Simulation summary

crystal	symmetry	system	functional	remark	result
Ge2O8SiSn	Imm2, #44	under 8 GPa pressure	mBJ	-	directionally averaged hole effective mass (harmonic mean) 1.579 m₀
AlB3N4	Imm2, #44	under 0.5 GPa pressure	GFN1-xTB (tight binding)	doubtful	directionally averaged hole effective mass (harmonic mean) 1.341 m₀
O6RbScTi2	I-42m, #121	-	DFT-PBE	-	directionally averaged hole effective mass (harmonic mean) 1.091 m₀
α-Ga4GeO8	-	[010]–[001] shear strain: +6.75%	DFT-r2SCAN	-	directionally averaged hole effective mass (harmonic mean) 3.103 m₀; energy relative to the unstrained structure 14.05 meV per atom; shear component of the stress tensor 5.985 GPa
AlGaIn4Se3Te3	-	2D sheet, ε_biax = +1.5% in plane	DFT-r2SCAN	-	directionally averaged hole effective mass (harmonic mean) 2.210 m₀; energy relative to the unstrained structure 3.565 meV per atom; mean in-plane 2D stress (positive = tensile) 1.044 N/m
Ba3O7Sn2	I4/mmm, #139	-	DFT (LDA)	doubtful	directionally averaged hole effective mass (harmonic mean) 1.394 m₀
C2SiTi	P3m1, #156	-	DFT-r2SCAN	-	directionally averaged hole effective mass (harmonic mean) 0.389 m₀
LaO6ScY2	P3m1, #156	-	DFT-PBEsol	doubtful	directionally averaged hole effective mass (harmonic mean) 1.422 m₀
MgN8Si2Sn2Zn3	C2, #5	uniaxial strain ∥ [100]: -1.2%	DFT-PBE	-	directionally averaged hole effective mass (harmonic mean) 1.201 m₀; energy relative to the unstrained structure 1.185 meV per atom; uniaxial stress σ (positive in tension) -2.516 GPa
Ca2LaLiO12Ti4	I4/mmm, #139	-	LAK	doubtful	directionally averaged hole effective mass (harmonic mean) 1.276 m₀
GeO8Ti2Zr	I-4m2, #119	-	DFT-PBE	-	directionally averaged hole effective mass (harmonic mean) 1.765 m₀
aluminium sulphide (Al2S3)	Cc, #9	(001) biaxial strain, ε = -4.5%	DFT-PBEsol	doubtful	directionally averaged hole effective mass (harmonic mean) 0.942 m₀
Al2InO6Sc	R3, #146	-	DFT-PBEsol	doubtful	directionally averaged hole effective mass (harmonic mean) 4.849 m₀
hafnium germanate (HfGeO4)	I4_1md, #109	-	DFT-PBE	-	directionally averaged hole effective mass (harmonic mean) 1.807 m₀
KLiNb2O6	R32, #155	-	DFT-PBE	-	directionally averaged hole effective mass (harmonic mean) 2.475 m₀
AlInN2	Pna2_1, #33	+2% axial strain along [010] at fixed cross-section	DFT-PBE	-	directionally averaged hole effective mass (harmonic mean) 0.491 m₀; energy relative to the unstrained structure 4.124 meV per atom; uniaxial stress σ (positive in tension) 5.188 GPa
Mg5S2Se3	I-4m2, #119	-	optB86b-vdW	doubtful	directionally averaged hole effective mass (harmonic mean) 0.609 m₀
Al4As3Sb	Cm, #8	-	BLYP	-	directionally averaged hole effective mass (harmonic mean) 0.235 m₀
HZO (HfZrO4)	Pc, #7	cell parameters taken from HfTiO4	DFT-PBEsol	-	directionally averaged hole effective mass (harmonic mean) 1.259 m₀
Hf2SSe3	P3m1, #156	-	r2SCAN+rVV10	-	directionally averaged hole effective mass (harmonic mean) 0.271 m₀
HgAlGaS4	P2	+1.5% shear strain between [010] and [100]	DFT-PBEsol	doubtful	directionally averaged hole effective mass (harmonic mean) 0.454 m₀
HfPtS2Se2	P2/m, #10	-	rev-vdW-DF2	-	directionally averaged hole effective mass (harmonic mean) 0.525 m₀
Rb2PtC2	P-3m1	on the lattice of K2PtC2	TPSS	doubtful	directionally averaged hole effective mass (harmonic mean) 0.365 m₀
AlAuO6Ti2	Pmm2, #25	-	DFT-PBE	doubtful	directionally averaged hole effective mass (harmonic mean) 6.776 m₀